Computed values

1. bare MgO(100), etch step NF3(g) → F (on 1 Mg) + NF2 (on 3 Mg and 1 O) (NF3 breaking its N-F bond), 1.41 nm² cell: r²SCAN+rVV10 F-N distance at the transition state (a bond that the reaction breaks) 1.87 Å, lower bound on the transition state's imaginary frequency 226 cm-1
2. bare copper (110) facet, etch step NF3(g) → F (on 2 Cu) + NF2 (on 2 Cu) (NF3 breaking its N-F bond), 1.08 nm^2 surface supercell: r²SCAN+rVV10 F-N distance at the transition state (a bond that the reaction breaks) 1.53 Å, lower bound on the transition state's imaginary frequency 416 cm-1